DFT results

* calcite-type iron(III) borate (R-3c): a study of an altermagnet's splitting in HSE06 (with r²SCAN's k-mesh correction) average altermagnetic spin splitting (HSE06) 0.056 eV